First-principles data

Au2Ni in I4/mmm, No. 139 was studied in DFT (r2SCAN), where its electronic DOS at the Fermi energy equals 0.51 per eV per atom. BaCaRu2Ge2 in P4mm was studied in DFT (r2SCAN), where its electronic DOS at the Fermi energy equals 0.43 per eV per atom. Within DFT (r2SCAN), Au7Cu5Sn in Imm2, No. 44 is found to have an electronic DOS at the Fermi energy of 0.28 per eV per atom. hexagonal PtSn was studied in DFT (r2SCAN), where its electronic DOS at the Fermi energy equals 0.34 per eV per atom. Al4MgRh in Pmma, No. 51 was studied in DFT (r2SCAN), where its electronic DOS at the Fermi energy equals 0.24 per eV per atom. Within DFT (r2SCAN), As2LaPd7 in I4/mmm, No. 139 is found to have an electronic DOS at the Fermi energy of 0.41 per eV per atom. Within DFT (r2SCAN), Hf5IrZn4 in P4/mmm, No. 123 is found to have an electronic DOS at the Fermi energy of 0.34 per eV per atom. Co8Mg3Sc in P3m1, No. 156 was studied in DFT (r2SCAN), where its electronic DOS at the Fermi energy equals 0.73 per eV per atom.